First-principles data

DFT-r2SCAN run on Fe3SnGe [No. 166], (10-11) face, 8.5 Å thick layer (remark: doubtful) finished: surface energy = 1.21 J/m2